First-principles data

RPA@r²SCAN run on MgPbF6 [R-3] finished: formation energy = -2.64 eV per atom
HISS run on orthorhombic MgNb2O6 [Amm2] (remark: doubtful) finished: directionally averaged hole effective mass (harmonic mean) = 2.983 m₀
DFT (PBEsol) run on gamma′-Ni3Al [Pm-3m], -1% uniaxial strain along [001] finished: lowest zone-center optical phonon frequency (negative if imaginary) = 212.3 cm⁻¹
r²SCAN+rVV10 run on orthorhombic PtTe5 [Cmmm], at 3 GPa finished: volume = 27.7 Å³ per atom
r2SCAN meta-GGA run on cubic MgPtAgIn [F-43m] finished: volume = 17.5 Å³ per atom
HSE06 hybrid DFT run on tetragonal AgAlSiSe4 [I-4] finished: computed energy band gap = 2.89 eV
HSE06 hybrid DFT run on rhombohedral AlGa4P4Sb [R3m] finished: computed minimum vertical band gap = 0.603 eV, directionally averaged hole effective mass (harmonic mean) = 0.215 m₀
r²SCAN+D3(BJ) run on monoclinic In2Ga2TeS5 [Cm] finished: crystallographic density Dx = 4.534 g/cm^3, ⟨dNN⟩ = 2.361 Å, a-axis length = 19.91 Å, unit-cell parameter b = 3.885 Å, lattice constant c = 6.223 Å, angle between the a and c axes of the conventional cell = 90.75 °